crystal & space group & theory & proportion of κ_L due to wave-like phonon tunnelling at 300 K (Boltzmann equation, r2SCAN) [%] & κ_L anisotropy (max/min) at 300 K from the r²SCAN phonon BTE & lattice thermal conductivity along the least conductive direction at 300 K (BTE, r2SCAN) [W/(m K)] & mean ratio of phonon line width to phonon frequency at 300 K (DFT-BTE, r2SCAN) [%] & directionally averaged lattice contribution to the thermal conductivity at 300 K (DFT, r2SCAN) [W/(m K)] \\
\hline
Li6UO6 & R-3m & Boltzmann equation in r2SCAN & 4.96 & 1.00 & 10.86 & 2.46 & 10.87 \\